{"compound": "bare Ru(0001) slab", "system": "surface Ru atom (bonded to 9 Ru, and to Si of the adsorbate; level with the adsorbate-free surface's top heavy atom; one of 3 alike) beside reacted SiCl2 (split into ClSi (on Ru) and Cl (on Ru)), at a coverage of 0.99/nm²", "method": "r2SCAN on r2SCAN+rVV10 geometries", "remark": "other products may be lower", "net Bader charge of the ruthenium atom in the ground state [e]": -0.23, "final-state Bader charge of Ru, including the core-hole charge [e]": -0.50, "range (max − min) of Ru 3d5/2 shifts over like atoms in the initial-state approximation [eV]": 0.09}
{"compound": "bare RuAl(110)", "system": "surface Ru atom (bonded to 6 Al and 4 Ru, and to P of the adsorbate; 0.1 Å above the adsorbate-free surface's top heavy atom) beside intact adsorbed PCl3, coverage 1.00 per nm²", "method": "r2SCAN on r2SCAN+rVV10 geometries", "remark": "at best metastable, as a reacted form is lower", "net Bader charge of the ruthenium atom in the ground state [e]": -1.74, "final-state Bader charge of Ru, including the core-hole charge [e]": -1.65}
{"compound": "cubic Cu", "space_group": "Fm-3m", "system": "Ru at a substitutional site, 108 atoms in the defect-free supercell", "method": "r2SCAN meta-GGA", "net Bader charge of ruthenium [e]": -0.26, "minimum Ru-Cu distance [Å]": 2.56, "distance of the ruthenium atom from its nominal lattice position [Å]": 0.00, "nearest-neighbour coordination of ruthenium": 12, "relaxation volume ΔV_rel [Å^3]": 3.2, "hydrostatic component of the elastic dipole, Tr(P)/3 [eV]": 3.3}
{"compound": "cubic NbC", "space_group": "Fm-3m", "system": "interstitial Ru", "method": "r2SCAN meta-GGA", "net Bader charge of ruthenium [e]": 0.06, "μ(Ru) [μB]": 0.0, "relaxation volume ΔV_rel [Å^3]": 23.5, "minimum Ru-C distance [Å]": 1.99, "minimum Ru-Nb distance [Å]": 2.20}